amorphous SiO<sub>2</sub> surface with an OH density of 4.1 nm⁻², reaction O-H* + MoCl5 → O-MoCl4* + HCl at a full inhibitor layer of butyl(dimethylamino)dimethylsilane (bound by SiMe2(nBu)(NMe2) + H* → SiC6H15* + C2H7N; 2.1 per nm²), less one molecule per cell,, lateral cell area: 1.45 nm²; optB88-vdW//r2SCAN+rVV10 (remark: not checked against measurements; one patch of a glass that a learned potential made; the slab has a lower form); transition-state level, with the zero of energy at the separated reactants: -0.17 eV; barrier height measured from the adsorbed state: 0.74 eV; change in transition-state energy on inhibition, inhibited minus uninhibited, most favourable site on each surface: 0.45 eV; reaction energy from the separated reactants to the adsorbed products: -0.79 eV; ΔE<sub>rxn</sub> (separated reactants → separated products): -0.38 eV